crystal; symmetry; case; method; remark; result
InAl5P3As3; P3m1, trigonal; neutral P vacancy defect (site 2 of 3), 36-atom cell; PBEsol; -; electronic DOS in a window of about ±0.4 eV centered on the Fermi energy 0.250 states/eV per atom
Ti5P3; P6_3/mcm, hexagonal; neutral H interstitial defect, 32-atom cell; TM; -; electronic DOS in a window of about ±0.4 eV centered on the Fermi energy 0.829 states/eV per atom
Zr5CuSb3; P63/mcm; neutral Zr-on-Cu antisite, 36-atom cell; r2SCAN; -; electronic DOS in a window of about ±0.4 eV centered on the Fermi energy 0.617 states/eV per atom
Sr6IrRh; Amm2, orthorhombic; -; rev-vdW-DF2; -; electronic DOS in a window of about ±0.4 eV centered on the Fermi energy 0.600 states/eV per atom
VCrIr6; P-6m2, hexagonal; -; r2SCAN; -; electronic DOS in a window of about ±0.4 eV centered on the Fermi energy 0.620 states/eV per atom
ScZn2Ga2; I4/mmm, tetragonal; -; r2SCAN; -; electronic DOS in a window of about ±0.4 eV centered on the Fermi energy 0.237 states/eV per atom
Ag7Al; Fm-3m, cubic; -; AM05; doubtful; electronic DOS in a window of about ±0.4 eV centered on the Fermi energy 0.248 states/eV per atom
ScZr3Rh12; P4/mmm, tetragonal; -; PBEsol; -; electronic DOS in a window of about ±0.4 eV centered on the Fermi energy 0.916 states/eV per atom
W3VS4Se4; Cm; neutral S-on-Se antisite (site 4 of 4), 24-atom cell; GFN1-xTB (tight binding); doubtful: it relaxed to a cell whose proportions differ from the given one's by over 8%; electronic DOS in a window of about ±0.4 eV centered on the Fermi energy 0.397 states/eV per atom
Ag3Cu4; R3, rhombohedral; -; r2SCAN+SOC; -; electronic DOS in a window of about ±0.4 eV centered on the Fermi energy 0.276 states/eV per atom
RbVSe2; Fddd, orthorhombic; neutral Rb vacancy defect, 32-atom cell; r2SCAN; -; "electronic DOS in a window of about ±0.4 eV centered on the Fermi energy 0.431 states/eV per atom; near-EF spin polarization 86.90 %; total magnetization of the cell 15 Bohr magnetons; maximum spin magnetic moment on a single atom 1.833 Bohr magnetons"
PdAu3In3Sn3; P3m1, trigonal; neutral Au vacancy defect (next to 1 Au, 1 In and 6 Sn), 30-atom cell; SCAN+rVV10; -; electronic DOS in a window of about ±0.4 eV centered on the Fermi energy 0.337 states/eV per atom
CaAl4; I4/mmm, tetragonal; -; rVV10; -; electronic DOS in a window of about ±0.4 eV centered on the Fermi energy 0.342 states/eV per atom
Co3Pt5; P4/mmm, tetragonal; -; r2SCAN; -; "electronic DOS in a window of about ±0.4 eV centered on the Fermi energy 0.776 states/eV per atom; near-EF spin polarization -53.62 %; maximum spin magnetic moment on a single atom 2.240 Bohr magnetons"
YScRhPt; P4mm; neutral Y-on-Sc antisite, 32-atom cell; HSE06; -; electronic DOS in a window of about ±0.4 eV centered on the Fermi energy 0.434 states/eV per atom
Sc2NiIn; P4/mmm; neutral In vacancy, 32-atom cell; HSE06; -; electronic DOS in a window of about ±0.4 eV centered on the Fermi energy 0.440 states/eV per atom
Co11Cu3; P-6m2, hexagonal; Au-for-Co substitution (site 1 of 6), 9.09% Au; PBEsol; -; "electronic DOS in a window of about ±0.4 eV centered on the Fermi energy 0.888 states/eV per atom; near-EF spin polarization -54.21 %; total magnetization of the cell 16.05 Bohr magnetons; maximum spin magnetic moment on a single atom 1.709 Bohr magnetons"
Au2AgAlTe4; I-42m, tetragonal; Bi-for-Au substitution, 1 in 8; r2SCAN+rVV10; -; electronic DOS in a window of about ±0.4 eV centered on the Fermi energy 0.484 states/eV per atom
Au9AgIn2; P4/mmm, tetragonal; -; r2SCAN+rVV10; -; electronic DOS in a window of about ±0.4 eV centered on the Fermi energy 0.300 states/eV per atom
NiCuAl2; Fm-3m, cubic; -; r2SCAN; -; electronic DOS in a window of about ±0.4 eV centered on the Fermi energy 0.221 states/eV per atom
Sr2Ca6RhAg; Fm-3m, cubic; Ba-for-Sr substitution, 1 in 8; PBEsol; -; electronic DOS in a window of about ±0.4 eV centered on the Fermi energy 0.789 states/eV per atom
TiPt2S2Se4; P-3m1, trigonal; P-for-Se substitution (site 1 of 2), 1 in 16; optB88-vdW; -; electronic DOS in a window of about ±0.4 eV centered on the Fermi energy 0.414 states/eV per atom
SrRuGe3; I4mm, tetragonal; Os-for-Ru substitution, 1 in 5; r2SCAN; -; electronic DOS in a window of about ±0.4 eV centered on the Fermi energy 0.513 states/eV per atom
Zr2PS2; R-3m, rhombohedral; N-for-S substitution, 1 in 14; BEEF-vdW; -; electronic DOS in a window of about ±0.4 eV centered on the Fermi energy 0.264 states/eV per atom